Computed values

We ran r²SCAN on Zn4AgHf (space group P4/mmm) and found that its elastic stiffness C11 is 143 GPa, its elastic stiffness C12 is 97.4 GPa, its elastic stiffness C13 is 89.9 GPa, its elastic stiffness C33 is 138 GPa, its elastic stiffness C44 is 78.1 GPa and its elastic stiffness C66 is 70.9 GPa.
We ran r²SCAN on AlPd2Y2 (space group C2/c) and found that its elastic stiffness C44 is 28.6 GPa, its elastic stiffness C55 is 37.2 GPa, its elastic stiffness C66 is 40.6 GPa, its elastic stiffness C15 is -11.1 GPa, its elastic stiffness C25 is 8.6 GPa and its elastic stiffness C35 is -3.7 GPa.
We ran r²SCAN on AlCoFe2 (space group Immm) and found that its elastic stiffness C44 is 58.0 GPa, its elastic stiffness C55 is 144 GPa and its elastic stiffness C66 is 146 GPa.
We ran r²SCAN on Ga2Zn3Se6 (space group R3) and found that its elastic stiffness C15 is 0.0 GPa.
We ran r²SCAN on RuRhBaO6 (space group P312) and found that its elastic stiffness C11 is 204 GPa, its elastic stiffness C12 is 122 GPa, its elastic stiffness C13 is 54.7 GPa, its elastic stiffness C33 is 97.4 GPa, its elastic stiffness C44 is 32.1 GPa and its elastic stiffness C15 is 14.6 GPa.
We ran r²SCAN on rubidium sesquioxide (space group Fdd2) and found that its elastic stiffness C11 is 30.7 GPa, its elastic stiffness C12 is 20.7 GPa, its elastic stiffness C13 is 23.6 GPa, its elastic stiffness C22 is 36.1 GPa, its elastic stiffness C23 is 24.8 GPa and its elastic stiffness C33 is 36.9 GPa.
When silicon ditelluride (space group P21/c) is calculated with r2SCAN+rVV10, the elastic stiffness C46 is 3.1 GPa.
We ran r²SCAN on GaZn2Ir4Ti (space group P4/mmm) and found that its elastic stiffness C11 is 405 GPa, its elastic stiffness C12 is 143 GPa, its elastic stiffness C13 is 192 GPa, its elastic stiffness C33 is 357 GPa, its elastic stiffness C44 is 129 GPa and its elastic stiffness C66 is 97.4 GPa.
When TaCeBa2O6 (space group C2/m) is calculated with r2SCAN+U, the elastic stiffness C11 is 222 GPa, the elastic stiffness C12 is 75.0 GPa, the elastic stiffness C13 is 101 GPa, the elastic stiffness C22 is 210 GPa, the elastic stiffness C23 is 109 GPa and the elastic stiffness C33 is 214 GPa.
We ran r²SCAN on BaSc3B4O12 (space group R32) and found that its elastic stiffness C11 is 260 GPa, its elastic stiffness C12 is 124 GPa, its elastic stiffness C13 is 96.1 GPa, its elastic stiffness C33 is 134 GPa, its elastic stiffness C44 is 46.7 GPa and its elastic stiffness C14 is 24.3 GPa.
We ran r2SCAN+U on MgNi2O3(O2) (space group Cmcm) and found that its elastic stiffness C44 is 11.5 GPa, its elastic stiffness C55 is 68.7 GPa and its elastic stiffness C66 is 13.6 GPa.
When Zr4CS (space group C2/m) is calculated with r²SCAN (remark: elastically unstable), the elastic stiffness C44 is 98.6 GPa, the elastic stiffness C55 is 93.4 GPa, the elastic stiffness C66 is -0.5 GPa, the elastic stiffness C15 is -6.2 GPa, the elastic stiffness C25 is 24.1 GPa and the elastic stiffness C35 is -19.6 GPa.
When Sn8Ba13Si6As22 (space group I-42m) is calculated with r2SCAN+rVV10, the elastic stiffness C11 is 68.6 GPa, the elastic stiffness C12 is 24.2 GPa, the elastic stiffness C13 is 30.8 GPa, the elastic stiffness C33 is 41.8 GPa, the elastic stiffness C44 is 26.7 GPa and the elastic stiffness C66 is 18.8 GPa.
When Sc7C5 (space group C2/m) is calculated with r²SCAN, the elastic stiffness C44 is 9.2 GPa, the elastic stiffness C55 is 76.0 GPa, the elastic stiffness C66 is 80.8 GPa, the elastic stiffness C15 is -7.5 GPa, the elastic stiffness C25 is 3.4 GPa and the elastic stiffness C35 is 6.6 GPa.
We ran r²SCAN on Mg4Pd2Ga5 (space group P2/m) and found that its elastic stiffness C11 is 143 GPa, its elastic stiffness C12 is 43.7 GPa, its elastic stiffness C13 is 64.6 GPa, its elastic stiffness C22 is 89.3 GPa, its elastic stiffness C23 is 35.6 GPa and its elastic stiffness C33 is 127 GPa.
We ran r²SCAN on CrRh6Pt (space group P4/mmm) and found that its elastic stiffness C11 is 390 GPa, its elastic stiffness C12 is 189 GPa, its elastic stiffness C13 is 175 GPa, its elastic stiffness C33 is 394 GPa, its elastic stiffness C44 is 175 GPa and its elastic stiffness C66 is 190 GPa.